DFT results

ZnLiNaGeSe₄ in Pc, No. 7
functional: r2SCAN meta-GGA
bulk elastic modulus: 34 GPa

TiGeO₄ in Cmmm, No. 65
functional: DFT-LDA
calculated minimum direct energy gap: 1.123 eV

RuSn₄P₄ in P1, No. 1
functional: PET-MAD-S 1.6 (machine-learned potential)
Debye temperature derived from elastic moduli: 350.6 K

TaPtAl in Imma
functional: HSEsol
remark: without LO-TO splitting
highest optical phonon frequency at Γ: 529 cm^-1

SnPb₇Te₈ in P4/mmm, No. 123
functional: HSE06 hybrid DFT
calculated band gap: 0.79 eV

Sn₂HgPb₂S₅ in R-3m, No. 166
functional: r2SCAN meta-GGA
reciprocal of the direction-averaged inverse hole effective mass: 0.387 mₑ

MgBa₃C₄N₈ in R-3m, No. 166
functional: GW (G0W0@r2SCAN)
calculated band gap: 4.29 eV

Ag₂CsFrTe₂ in P-3m1, No. 164
functional: r2SCAN+SOC
formation energy per atom: -0.76 eV/atom

HgCu₂SiSSe₃ in Cm, No. 8
functional: PET-OMat-S (machine-learned potential)
VRH shear modulus G: 22.81 GPa
modulus of elasticity (Hill average): 60.80 GPa
Poisson's ratio (Hill): 0.333
speed of sound (longitudinal, polycrystalline): 3.953 km/s
transverse sound velocity vt of the polycrystalline aggregate: 1.979 km/s
Debye temperature derived from elastic moduli: 234.9 K

Be₂RbF₅ in C2, No. 5, applied [001]–[010] shear of +6.75%
functional: DFT (PBEsol)
lowest q = 0 optical phonon frequency ν_opt (minus sign if imaginary): 39.25 cm^-1
average electronic part of the relative permittivity: 1.883
directionally averaged long-wavelength refractive index: 1.372
lab value: unstrained Be2RbF5 (phase not stated): refractive index = 1.332 (mean index)

InAl4Sb5 in R3m
functional: DFT-LDA
calculated band gap: 0.85 eV

MoPd2Au2 in P-3m1
functional: PBEsol+DMFT
calculated band gap: 0.00 eV

AuTi₃ in Cmcm, No. 63
functional: optPBE-vdW
DOS near EF (about ±0.2 eV): 1.150 states/eV per atom

Ti₂Ge in P6₃/mmc, No. 194, at the lattice parameters of Ti₂Sn
functional: r2SCAN meta-GGA
DOS near EF (about ±0.2 eV): 0.594 states/eV per atom
spin polarisation near the Fermi level: 14.10 %
maximum local spin moment: 0.382 Bohr magnetons

VMo2CrO6 in R3, at 2 GPa
functional: DFT (PBEsol)
remark: without LO-TO splitting
highest optical phonon frequency at Γ: 701 cm^-1

Ni₂B in I4/mcm, No. 140, +2% (001) biaxial strain
functional: DFT (PBEsol)
DOS near EF (about ±0.2 eV): 0.671 states/eV per atom
energy relative to the unstrained structure: 10.21 meV per atom
mean in-plane stress σ∥ (positive = tensile): 9.201 GPa